DFT results

V3Fe5 (R32) by PET-OMat-S (machine-learned potential) -> E_f -0.10 eV per atom
Cu2SnGeP4 (I-4) by r2SCAN meta-GGA -> E_f -0.06 eV per atom
Ru7Al (Fm-3m) by rMS-RPBEl -> E_f 0.02 eV per atom
GaAl2SbAs2 (Imm2) by DFT (PBEsol) -> E_f -0.29 eV per atom
Ga5PAs4 (I-4m2) by PET-OMAD-S (machine-learned potential) -> E_f -0.33 eV per atom
Be2Zn3S4Te (R3m) by AM05 (remark: doubtful: it includes the strain energy of another functional's geometry) -> E_f -0.67 eV per atom
InGaAl2Sb4 (P-4m2) by DFT-LDA (remark: doubtful: it includes the strain energy of another functional's geometry) -> E_f -0.11 eV per atom
Mo4AlGeC2 (P-6m2) by DFT-LDA -> E_f -0.19 eV per atom